Computed values

According to DFT (PBEsol), the (11-20) surface of VWCN (R3m) (4.6 Å film) (remark: doubtful: it includes the strain energy of another functional's geometry) has a surface energy of 2.81 J/m2.

At the PET-OMat-S (machine-learned potential) level, MnAu₄(110) surface (No. 87) (4.5 Å slab) shows a surface energy of 0.95 J/m2.